Computed values

B3N2P (I-4m2), under biaxial strain of -0.75% in the (110) plane | HSE06 | calculated bandgap: 2.30 eV
Mn2Ge (manganese germanide) (I4/mmm) | HSE06 | net magnetic moment μ: 2.84 Bohr magnetons per atom
Cu3Si4 (I4/mmm) | PBEsol | volume: 13.3 A^3/atom
Ga3PSb2 (P3m1), at 1 GPa | SevenNet-l3i5 (machine-learned potential) | volume: 25.6 A^3/atom
aluminum monoselenide (AlSe) (Fm-3m) | HSE06 | volume: 19.9 A^3/atom
Nb2S (niobium sulfide) (P4/nmm), under uniaxial strain of +2% in the [110] direction | GFN1-xTB (tight binding) (remark: doubtful: it relaxed to a cell whose proportions differ from the given one's by over 8%) | electronic density of states near the Fermi level (within about 0.2 eV): 1.413 states/eV per atom | strain-induced change in total energy: 3.590 meV atom⁻¹ | uniaxial stress σ (positive in tension): 2.782 GPa
Ca4BaTe5 (calcium barium telluride) (I4/mmm) | r2SCAN+rVV10 | electron effective mass: 0.37 m₀
Pt2CdZnMg2O8 (Imm2) | r2SCAN | mean bond length at the Cd site for 4-fold coordination: 2.135 Å
NaBeSb (sodium beryllium antimonide) (P-6m2) | HSE06 | calculated bandgap: 0.45 eV
SnPb2SSe2 (P-3m1) | r2SCAN | lattice parameter a: 4.284 Å | unit-cell edge length c: 10.50 Å | ρ_calc: 7.196 g/cm3 | mean nearest-neighbour (NN) spacing: 3.005 Å
Ti2Pt2GeC (R3m) | rev-vdW-DF2 | enthalpy of formation: -0.15 eV per atom
intermetallic YZrCu2 (Amm2) | HSE06 | calculated bandgap: 0.00 eV
strontium peroxide (SrO2) (Cmcm) | HSE06+BSE | ground-state direct-exciton binding energy: 2.551 eV
InGaS2 (P3m1) | rVV10 | C13: 13.96 GPa | C33: 39.84 GPa | C44: 10.38 GPa | isotropic Poisson ratio (VRH): 0.268
magnesium silicon phosphide (MgSiP2) (Pna21) | PBEsol | wavenumber of the lowest-lying optical phonon at the Brillouin zone centre (negative if imaginary): 85.68 1/cm
Ni4GaGe3 (Im-3m) | PET-OMat-S (machine-learned potential) | polycrystalline longitudinal sound velocity: 4.152 km s⁻¹ | transverse wave speed c_T in a polycrystalline solid: 1.169 km s⁻¹ | Θ_D (elastic): 169.5 K
SiGe (P3m1), under 6 GPa | GFN1-xTB (tight binding) | wavenumber of the lowest-lying optical phonon at the Brillouin zone centre (negative if imaginary): 45.53 1/cm
SnBaKRbI6 (R3) | r2SCAN | direction-averaged optical dielectric constant: 3.590 | polarization-averaged long-wavelength refractive index: 1.895 | optical birefringence (extraordinary minus ordinary): 0.002
sulfuric acid (H2SO4) (C2/c) | HSE06+D3(BJ) | calculated bandgap: 8.42 eV
ScInAuAl (Pmmm), on the lattice of ScInGaAl | HSE06 (remark: doubtful) | average Fermi velocity: 8.398 10⁵ m/s
intermetallic CoCuPt8 (Cmmm) | SOGGA | net magnetic moment μ: 0.31 Bohr magnetons per atom
LaZnGa3 (I-4m2) | LDA | volume: 18.7 A^3/atom
KNa4Cl5 (potassium sodium chloride) (R-3m) | r2SCAN | calculated min. direct gap: 5.830 eV
intermetallic Ta2MoIr (P4/mmm) | BEEF-vdW | volume: 16.7 A^3/atom